Simulation summary

tetragonal Ba₂LiAg₃Al₄ [P4̄m2] (in the unit cell of Ba₂LiAg₃Sn₄) was studied in DFT (PBEsol), where its density of states N(E) averaged over approximately E_F ± 0.2 eV equals 0.797 states/eV per atom.
ScHfZr2N4 [P2/m] was studied in HSE06 hybrid DFT, where its density of states N(E) averaged over approximately E_F ± 0.2 eV equals 0.235 states/eV per atom.
tetragonal Ag₈In [I4/mmm] was studied in BEEF-vdW (remark: doubtful: the k-mesh, or the interpolation on it, may be too coarse), where its density of states N(E) averaged over approximately E_F ± 0.2 eV equals 0.282 states/eV per atom.
Within r2SCAN meta-GGA, tetragonal Ba₂NiPtRu₂Ge₄ [P4̄m2] ((001) biaxial strain, ε = +2.25%) is found to have a density of states N(E) averaged over approximately E_F ± 0.2 eV of 0.412 states/eV per atom and a mean in-plane stress (negative in compression) of 2.583 GPa.
tetragonal Sr₂Pd₄As₃Pb [P4̄m2] ((110) biaxial strain, ε = -0.75%) was studied in MS-B86bl, where its density of states N(E) averaged over approximately E_F ± 0.2 eV equals 0.530 states/eV per atom and its mean in-plane stress (negative in compression) equals -0.851 GPa.
Within HSE06 hybrid DFT, hexagonal Ti₃SiC₄ [P6̄m2] is found to have a density of states N(E) averaged over approximately E_F ± 0.2 eV of 0.094 states/eV per atom.
Within LDA (VWN), trigonal Ag₃Sn₄ [P3̄m1] (remark: doubtful: the average over energy may be far from the value at the Fermi level itself, and can even change the other way) is found to have a density of states N(E) averaged over approximately E_F ± 0.2 eV of 0.415 states/eV per atom.
hexagonal YNi₂Cd [P6₃/mmc] was studied in DFT (PBEsol), where its density of states N(E) averaged over approximately E_F ± 0.2 eV equals 0.565 states/eV per atom.